Computed values

Experimentally, SnO2 (P42/mnm) has an electron mass of 0.3 m_e (density-of-states). According to r²SCAN, rutile SnO2 has an electron band mass of 0.23 m_0.
At the r²SCAN+rVV10, for the best-conducting or the mean polarisation level, NaZrSe2 (space group R-3m) shows a photon energy at which the interband ε2 reaches 1 for the best-conducting or the mean polarization of 2.01 eV and a lowest plasmon energy ħω_p (highest-conductivity or averaged polarization) of 1.57 eV.
At the HSE level, TaCN3 (space group R-3c) shows a theoretical band gap Eg of 1.3 eV.
At the GGA-PBEsol level, Li2Hg3 (space group P4/mbm) shows a magnetic moment per atom of 0.0 μB/atom.
At the r²SCAN level, NaLa5Ti5O18 (11-20) (space group R3) shows a surface energy σ of 1.2 J/m2.
At the r²SCAN+rVV10 level, La2SnSbTe2 (space group P-4m2) shows a formation energy from the elements of -1.4 eV atom⁻¹.
According to r²SCAN+rVV10, K2Ba2Pt (space group R3m) has an α_sol (flat surface) of 47 %.
According to r²SCAN+rVV10, Y6B7F6 (space group C2/m) has a lowest plasma energy Ep over electric-field directions of 0.76 eV, an α_sol (flat surface) of 60 %, a plasmonic quality factor −ε1/ε2 at 633 nm of 0.00, an optical reflectivity at a wavelength of 633 nm of 22 %, a visible light transmission (VLT) at 10 nm film thickness of 66 % and a polarization contrast in reflectance at 633 nm of 6 points.
At the r²SCAN level, NaBe4TaO7 (space group F-43m) (remark: without LO-TO splitting) shows a highest Γ-point phonon frequency of 902 cm⁻¹.
According to r²SCAN, BaLa4Ti4O15 (space group P-3c1) has an atomic volume of 12 A^3/atom.
According to GGA-PBE, Y2Zn2Al (space group Immm) has an atomic volume of 22 A^3/atom.
When ScBr3 (R-3) is measured, the density is 3.914 g/cm³. At the r²SCAN+D4 level, ScBr3 (space group P-31m) shows a ρ of 3.84 g/cm^3 and a ΔE vs. competing phases of -339 meV per atom.